Calculated properties

Compound & System & Functional & Remark & Result \\
\hline
adsorbed BBB on Si-terminated CoSi$_2$(111) & - & optB88-vdW//rev-vdW-DF2 & the same calculation in rev-vdW-DF2 missed its lab check; a pose that displaces a surface atom is lower & energy of formation from BH$_3$(g) and H$_2$(g) -0.69 eV \\
CH2CCC adsorbed on Co/Si-terminated CoSi(100) & - & optB88-vdW//rev-vdW-DF2 & the same calculation in rev-vdW-DF2 missed its lab check & energy of formation from CH$_4$(g) and H$_2$(g) 5.77 eV \\
Mo(C6H6)(CO) adsorbed on Mo(110) precovered with 8.0 O per nm² & 1.12 nm² cell & r2SCAN+rVV10//rev-vdW-DF2 & the same calculation in rev-vdW-DF2 missed its lab check on clean surfaces; the layer rearranges into a higher form than its reference, and a lower one may exist & formation energy w.r.t. Mo(s) + CH$_4$(g) + H$_2$O(g) + H$_2$(g) 7.41 eV \\
interstitial H in non-crystalline In-Ga oxide of metal ratio In:Ga = 1:1 & average over sites, Fermi energy at the conduction band bottom, with respect to ½H$_2$ & r2SCAN & a learned potential made the glass; not checked against measurements & energy of formation for charge state +1 -0.89 eV; q = -1 formation energy (hydride-only data for q = -1) 1.31 eV \\
Ni(iPr-dad) adsorbed on Ni-terminated δ-Ni2Si(100) (axes b < a < c) & iPr-dad: 1,4-diisopropyl-1,4-diazabutadiene & r2SCAN+rVV10//rev-vdW-DF2 & the same calculation in rev-vdW-DF2 missed its lab check & formation energy w.r.t. Ni(s) + CH$_4$(g) + NH$_3$(g) + H$_2$(g) 6.33 eV \\
NiCp adsorbed on Si-terminated NiSi2(111) & - & RPBE//rev-vdW-DF2 & the same calculation in rev-vdW-DF2 missed its lab check & formation energy with Ni(s), CH$_4$(g) and H$_2$(g) as reference states 5.94 eV \\
CH$_3$CCH$_2$ on the (111) surface of copper & - & rev-vdW-DF2 & this method missed its lab check & energy of formation from CH$_4$(g) and H$_2$(g) 3.41 eV \\
N on O's site in amorphous InGaZnO4 & at an O site originally bonded to Ga at 1.88 Å, Ga at 1.96 Å, Zn at 2.08 Å, In at 2.28 Å, Fermi level at the conduction band minimum, against ½N2 and ½O2 & HISS & a learned potential made the glass; not checked against measurements, and a related check on crystals missed; one site in one model & energy of formation for charge state +1 5.74 eV; energy of formation for charge state -1 3.52 eV \\